the wet-etch hydrolysis of the Si-N bond in the nitride cluster model Si(OH)₃-N(SiH₃)₂ of silicon nitride by water with acetic acid help (3 further explicit waters, etchant at 1 mol/L, an alternative to the lowest path found, associative path) was studied in ωB97M-V/C-PCM//B3LYP-D4 (remark: this method missed its lab check; ωB97M-V's Si-N barriers are far below those from measured etch rates), where its activation free energy at 25 °C (largest rise from the reactants or any earlier minimum) equals 88.4 kJ mol⁻¹.